Simulation summary

According to rev-vdW-DF2, the (010) facet of CaPtAl (Pbcm, no. 57) (3.8 Å film) has a density of states within about 0.2 eV of the Fermi energy of 0.650 states/eV per atom.
According to HSEsol, the (10-10) facet of Sr2NiCu (P6_3/mmc, no. 194) (10.8 Å film) has a density of states within about 0.2 eV of the Fermi energy of 0.471 states/eV per atom.
According to HSE, the (110) facet of TaMo8 (I4/mmm, no. 139) (13.3 Å film) has a density of states within about 0.2 eV of the Fermi energy of 0.527 states/eV per atom.
At the HSE level, the (11-20) facet of Ta4AuSiC2 (P-6m2, no. 187) (7.9 Å film) shows a density of states within about 0.2 eV of the Fermi energy of 0.255 states/eV per atom.
According to GGA-PBEsol, the (100) surface of NaLi2CrO4 (I-42m) (5.0 Å film) has a density of states within about 0.2 eV of the Fermi energy of 0.418 states/eV per atom, a DOS spin polarization near EF of 100 % and a maximum local spin moment of 0.760 Bohr magnetons.
According to HSE, the (001) facet of VPtB (Cmcm, no. 63) (7.3 Å film) has a density of states within about 0.2 eV of the Fermi energy of 0.390 states/eV per atom.
At the HSE level, the (10-10) facet of Hf6PtSe2 (P-62m, no. 189) (19.2 Å film) shows a density of states within about 0.2 eV of the Fermi energy of 0.478 states/eV per atom.
At the EV93 level, the (10-10) surface of Sc2CoAl3 (P63/mmc) (9.1 Å film) shows a density of states within about 0.2 eV of the Fermi energy of 0.687 states/eV per atom.